At the HSE06+SOC level, CB electrons in Gd2S3-type Y2O3 shows a Seebeck coefficient at 600 K and a carrier concentration of 1e+18 cm⁻³ of -530 μV K⁻¹, a Seebeck coefficient at 600 K and a carrier concentration of 1e+19 cm⁻³ of -334 μV K⁻¹, a Seebeck coefficient at 600 K and a carrier concentration of 1e+20 cm⁻³ of -152 μV K⁻¹ and a Seebeck coefficient at 600 K and a carrier concentration of 1e+21 cm⁻³ of -39 μV K⁻¹.